Computed values

orthorhombic silicon disulfide, (100) plane strained biaxially by +1.2% by PBE+D3(BJ) => longest center-to-vertex distance in the S coordination polyhedron 2.146 Å, lattice strain Δd/d$_0$ of the (100) planes -0.775 %